RbPuO(AsO4) [#15] | r²SCAN+U | rubidium 4p occupation number per atom 5.9 | DOS-weighted average of E − E_VBM over occupied Rb 4p states -9.44 eV | plutonium 6d occupation number per atom 1.4 | DOS-weighted average of E − E_VBM over occupied Pu 6d states -3.85 eV | plutonium 5f occupation number per atom 4.8 | DOS-weighted average of E − E_VBM over occupied Pu 5f states -1.33 eV
Ba2CuZn [#38] | DFT-r2SCAN | barium 5p occupation number per atom 6.0 | centroid of the occupied Ba 5p PDOS (EF = 0) -14.39 eV | copper 3d occupation number per atom 9.9 | centroid of the occupied Cu 3d PDOS (EF = 0) -2.89 eV | zinc 3d occupation number per atom 10 | centroid of the occupied Zn 3d PDOS (EF = 0) -7.40 eV
Ni2ZnIn2 [Immm] | DFT-r2SCAN | nickel 3d occupation number per atom 9.0 | centroid of the occupied Ni 3d PDOS (EF = 0) -1.86 eV | zinc 3d occupation number per atom 10 | centroid of the occupied Zn 3d PDOS (EF = 0) -7.52 eV | indium 5s occupation number per atom 1.2 | centroid of the occupied In 5s PDOS (EF = 0) -5.85 eV
BiCu2Te3 [Cc] | r²SCAN+rVV10 | bismuth 6s occupation number per atom 1.9 | centroid of the occupied Bi 6s PDOS (EF = 0) -11.15 eV | bismuth 6p occupation number per atom 2.7 | copper 3d occupation number per atom 9.8 | centroid of the occupied Cu 3d PDOS (EF = 0) -2.61 eV | tellurium 5s occupation number per atom 1.8
ZrF4·3H2O [#14] | r²SCAN+rVV10 | fluorine 2p occupation number per atom 5.6 | DOS-weighted average of E − E_VBM over occupied F 2p states -2.24 eV
Ca2MnPuO6 [#148] | r²SCAN+U | manganese 3d occupation number per atom 4.8 | DOS-weighted average of E − E_VBM over occupied Mn 3d states -4.48 eV | plutonium 6d occupation number per atom 1.5 | DOS-weighted average of E − E_VBM over occupied Pu 6d states -3.82 eV | plutonium 5f occupation number per atom 4.8 | DOS-weighted average of E − E_VBM over occupied Pu 5f states -1.39 eV
Sr6AuAs2N [P21/c] | r²SCAN+rVV10 | gold 5d occupation number per atom 9.9 | centroid of the occupied Au 5d PDOS (EF = 0) -4.84 eV | arsenic 4s occupation number per atom 1.8 | centroid of the occupied As 4s PDOS (EF = 0) -10.33 eV | arsenic 4p occupation number per atom 4.9 | centroid of the occupied As 4p PDOS (EF = 0) -2.24 eV
VFe2AlB4 [#47] | DFT-r2SCAN | boron 2p occupation number per atom 2.6 | centroid of the occupied B 2p PDOS (EF = 0) -6.11 eV
Y2MnGe2 [#12] | DFT-r2SCAN | germanium 4p occupation number per atom 3.2 | centroid of the occupied Ge 4p PDOS (EF = 0) -2.85 eV
Fe3Pd6Pt [#11] | DFT-r2SCAN | iron 3d occupation number per atom 6.4 | centroid of the occupied Fe 3d PDOS (EF = 0) -3.91 eV | palladium 4d occupation number per atom 9.3 | centroid of the occupied Pd 4d PDOS (EF = 0) -3.13 eV | platinum 5d occupation number per atom 9.1 | centroid of the occupied Pt 5d PDOS (EF = 0) -3.08 eV
Ba8As4OF2 [#139] | r²SCAN+rVV10 | oxygen 2p occupation number per atom 5.3 | DOS-weighted average of E − E_VBM over occupied O 2p states -2.82 eV | fluorine 2p occupation number per atom 5.6 | DOS-weighted average of E − E_VBM over occupied F 2p states -6.73 eV
Ra2MgBr6 [#14] | r²SCAN+rVV10 | bromine 4p occupation number per atom 5.8 | DOS-weighted average of E − E_VBM over occupied Br 4p states -1.22 eV
Ti4MnSb2 [I4/mcm] | DFT-r2SCAN | titanium 3d occupation number per atom 2.9 | centroid of the occupied Ti 3d PDOS (EF = 0) -1.84 eV | manganese 3d occupation number per atom 5.8 | centroid of the occupied Mn 3d PDOS (EF = 0) -2.50 eV | antimony 5s occupation number per atom 1.6 | centroid of the occupied Sb 5s PDOS (EF = 0) -9.94 eV
Y2(SO4)3 (yttrium sulphate) [#15] | DFT-r2SCAN | yttrium 4d occupation number per atom 1.1 | DOS-weighted average of E − E_VBM over occupied Y 4d states -4.48 eV | sulfur 3p occupation number per atom 1.2 | DOS-weighted average of E − E_VBM over occupied S 3p states -6.41 eV | oxygen 2p occupation number per atom 4.9 | DOS-weighted average of E − E_VBM over occupied O 2p states -3.05 eV
GdB6 (gadolinium hexaboride) [#221] | DFT-r2SCAN | gadolinium 5d occupation number per atom 1.6 | centroid of the occupied Gd 5d PDOS (EF = 0) -4.78 eV | gadolinium 4f occupation number per atom 7.1 | centroid of the occupied Gd 4f PDOS (EF = 0) -6.23 eV | boron 2p occupation number per atom 2.5 | centroid of the occupied B 2p PDOS (EF = 0) -6.08 eV
BaOsF6 [#148] | DFT-r2SCAN | barium 5p occupation number per atom 6.0 | DOS-weighted average of E − E_VBM over occupied Ba 5p states -12.39 eV | osmium 5d occupation number per atom 5.4 | DOS-weighted average of E − E_VBM over occupied Os 5d states -4.12 eV | fluorine 2p occupation number per atom 5.6 | DOS-weighted average of E − E_VBM over occupied F 2p states -5.72 eV
Ca2CuFeO3S [#129] | DFT-r2SCAN | copper 3d occupation number per atom 9.8 | DOS-weighted average of E − E_VBM over occupied Cu 3d states -2.09 eV | iron 3d occupation number per atom 5.9 | DOS-weighted average of E − E_VBM over occupied Fe 3d states -4.86 eV | oxygen 2p occupation number per atom 5.3 | DOS-weighted average of E − E_VBM over occupied O 2p states -4.11 eV
CrCm2N4 [Pnma] | DFT-r2SCAN | chromium 3d occupation number per atom 4.2 | DOS-weighted average of E − E_VBM over occupied Cr 3d states -3.99 eV | number of electrons in occupied 6d states per curium atom 1.3 | occupied Cm 6d band center relative to the VBM -3.07 eV | number of electrons in occupied 5f states per curium atom 7.1 | occupied Cm 5f band center relative to the VBM -2.16 eV
ordered IrGa0.5Al1.5 [#26] | DFT-r2SCAN | aluminum 3p occupation number per atom 2.1 | centroid of the occupied Al 3p PDOS (EF = 0) -4.41 eV
Ba2MgAu [#123] | DFT-r2SCAN | barium 5p occupation number per atom 6.0 | centroid of the occupied Ba 5p PDOS (EF = 0) -14.25 eV | gold 5d occupation number per atom 9.9 | centroid of the occupied Au 5d PDOS (EF = 0) -4.45 eV
Ba2RuIr3O12 [#8] | DFT-r2SCAN | oxygen 2p occupation number per atom 4.9 | centroid of the occupied O 2p PDOS (EF = 0) -3.92 eV
YSc2Ag3 [#123] | DFT-r2SCAN | yttrium 4d occupation number per atom 2.2 | centroid of the occupied Y 4d PDOS (EF = 0) -1.92 eV | scandium 3d occupation number per atom 1.8 | centroid of the occupied Sc 3d PDOS (EF = 0) -1.75 eV | silver 4d occupation number per atom 9.7 | centroid of the occupied Ag 4d PDOS (EF = 0) -5.33 eV
SrPd2GaSb [#129] | DFT-r2SCAN | antimony 5s occupation number per atom 1.6 | centroid of the occupied Sb 5s PDOS (EF = 0) -9.74 eV | antimony 5p occupation number per atom 3.8 | centroid of the occupied Sb 5p PDOS (EF = 0) -3.14 eV
V12Sn3Si [Pmmm] | DFT-r2SCAN | silicon 3p occupation number per atom 3.2 | centroid of the occupied Si 3p PDOS (EF = 0) -3.51 eV